DFT results

r2SCAN run on amorphous In-Ga-Zn oxide (In:Ga:Zn = 2:1:3), O atom (bonded to 3 In and 1 Zn; 3.27 Å from the defect) at an O vacancy (charge 0; the missing O was bonded to 2 In and 2 Zn; nearest metals Zn at 1.4 Å, In at 1.8 Å, Zn at 1.9 Å, In at 2.5 Å and In at 3.5 Å) (remark: such values missed their lab check; a learned potential made the glass) finished: oxygen-17 quadrupolar coupling C_Q = 1.29 MHz, quadrupolar asymmetry parameter η_Q = 0.86